First-principles data

formula; case; functional; remark; result
the reaction Ru(CH2CHCH2)2(cod)* → Ru(CH2CHCH2)2* + cod* on Ru(0001) precovered with 7.5 O per nm²; 1.59 nm² cell, cod: 1,5-cyclooctadiene; harmonic transition-state theory on rev-vdW-DF2; "this method missed its lab check on clean surfaces' barriers; may be too fast, as any rise to the separated fragments isn't counted"; "lg(k_fwd/s⁻¹) at 200 °C -4.8; lg(k_fwd/s⁻¹) at 300 °C -1.6; lg(k_fwd/s⁻¹) at 400 °C 0.6; log10 γ (reaction probability per gas-phase collision with the surface, no blocking by the layer, 300 °C) -6.3"
MoO₂F₂* dissociation to MoOF₂* + O* on B/Mo(110) with 23.2 B atoms/nm²; surface cell area 1.12 nm²; harmonic transition-state theory on optB88-vdW//rev-vdW-DF2; "the same calculation in rev-vdW-DF2 missed its lab check on clean surfaces' barriers; may be too fast, as any rise to the separated fragments isn't counted"; "lg(k_fwd/s⁻¹) at 200 °C 5.4; lg(k_fwd/s⁻¹) at 300 °C 6.7; lg(k_fwd/s⁻¹) at 400 °C 7.6; log10 of the reaction probability per incident gas molecule at 300 °C 0.0"
surface reaction CH₃CH₂I* → C₂H₅* + I* over Rh(111) in the presence of 1.9 adsorbed acac groups per nm²; 1.57 nm² cell, acac: acetylacetonate; harmonic transition-state theory on optB88-vdW//rev-vdW-DF2; the same calculation in rev-vdW-DF2 missed its lab check on clean surfaces' barriers; "lg(k_fwd/s⁻¹) at 200 °C 8.5; lg(k_fwd/s⁻¹) at 300 °C 9.3; lg(k_fwd/s⁻¹) at 400 °C 9.8; log10 k_b (s⁻¹ per site, unit coverages) at 300 °C -2.9"
dissociation of adsorbed Ir(cyclo[C(CHCH₃)CHCHCHCH]) into adsorbed Ir and adsorbed cyclo[C(CHCH₃)CHCHCHCH] on Ir(111) precovered with 3.9 N per square nanometre; surface cell area 1.03 nm²; harmonic transition-state theory on r2SCAN+rVV10//rev-vdW-DF2; "the same calculation in rev-vdW-DF2 missed its lab check on clean surfaces' barriers; DFT didn't follow the whole path"; "lg(k_fwd/s⁻¹) at 200 °C -14.0; lg(k_fwd/s⁻¹) at 300 °C -9.3; lg(k_fwd/s⁻¹) at 400 °C -6.0; log10 k_b (s⁻¹ per site, unit coverages) at 300 °C -4.9"